Calculated properties

Calculations on Zr6IrBi2 in P-62m with r2SCAN yield a density of states within about 0.4 eV of the Fermi level of 0.744 states/eV per atom. Calculations on a neutral Zr-on-Pd antisite (site 5 of 5) in ZrPd14Au in P4/mmm (32-atom cell, from the pure elements) with r2SCAN+rVV10 yield a formation energy of -3.00 eV.